First-principles data

* monoclinic ZnSiO3(110)/rhombohedral RbSmO2(0001) interface: r²SCAN+rVV10 work of separation 0.270 J/m², closest atomic contact across the interface 2.91 Å, interface dipole (ID) 2.23 eV